{"formula": "CaAl2O4", "sg": "P2_1/m, #11", "case": "compare: mixture", "xc": "LDA against the same mixture relaxed again", "E(compound) − E(competing-phase mixture) in DFT-LDA [meV/atom]": -65}
{"formula": "BaAu5", "sg": "P6/mmm, #191", "case": "compare: mixture", "xc": "LDA against the same mixture relaxed again", "E(compound) − E(competing-phase mixture) in DFT-LDA [meV/atom]": -63}
{"formula": "Ag2CuSbTe4", "sg": "I-42m", "case": "compare: mixture", "xc": "LDA against the same mixture relaxed again", "E(compound) − E(competing-phase mixture) in DFT-LDA [meV/atom]": 91}
{"formula": "Hf5NiSn3", "sg": "P63/mcm", "case": "compare: mixture", "xc": "LDA against the same mixture relaxed again", "E(compound) − E(competing-phase mixture) in DFT-LDA [meV/atom]": 20}
{"formula": "CuAsSe", "sg": "Pnma, #62", "case": "compare: mixture", "xc": "LDA against the same mixture relaxed again", "E(compound) − E(competing-phase mixture) in DFT-LDA [meV/atom]": -34}
{"formula": "Ta4AlC3", "sg": "P63/mmc", "case": "compare: mixture", "xc": "LDA against the same mixture relaxed again", "E(compound) − E(competing-phase mixture) in DFT-LDA [meV/atom]": 1}
{"formula": "Ba(BF4)F", "sg": "Pmn2_1, #31", "case": "compare: mixture", "xc": "LDA against the same mixture relaxed again", "E(compound) − E(competing-phase mixture) in DFT-LDA [meV/atom]": -5}
{"formula": "TaV2C", "sg": "Cmcm", "case": "compare: mixture", "xc": "LDA against the same mixture relaxed again", "E(compound) − E(competing-phase mixture) in DFT-LDA [meV/atom]": 26}
{"formula": "Ti5Ge4", "sg": "Pnma, #62", "case": "compare: mixture", "xc": "LDA against the same mixture relaxed again", "E(compound) − E(competing-phase mixture) in DFT-LDA [meV/atom]": -19}
{"formula": "YZrBi", "sg": "I4/mmm, #139", "case": "compare: mixture", "xc": "LDA against the same mixture relaxed again", "E(compound) − E(competing-phase mixture) in DFT-LDA [meV/atom]": -9}
{"formula": "Zr2V2C3", "sg": "C2/m, #12", "case": "compare: mixture", "xc": "LDA against the same mixture relaxed again", "E(compound) − E(competing-phase mixture) in DFT-LDA [meV/atom]": -7}
{"formula": "Mo2BC", "sg": "Cmcm, #63", "case": "compare: mixture", "xc": "LDA against the same mixture relaxed again", "E(compound) − E(competing-phase mixture) in DFT-LDA [meV/atom]": 51}